First-principles data

Calculations on bis(tert-butylimido)bis(dimethylamido)molybdenum adsorbed on a full inhibitor layer of bis(dimethylamino)dimethylsilane (bound by SiMe2(NMe2)2 + H* → SiC4H12N* + C2H7N; 2.1 per nm²) on amorphous SiO2 surface bearing 4.1 OH groups per nm² (1.45 nm² cell, gas at 10 Pa) with transition-state theory on rev-vdW-DF2//r2SCAN+rVV10 (remark: not checked against measurements; one patch of a glass that a learned potential made; the slab has a lower form; with estimated vibrations) yield a log10 of the equilibrium fractional coverage of the molecular (non-dissociated) precursor state at 250 °C, ignoring its reactions of -9.7.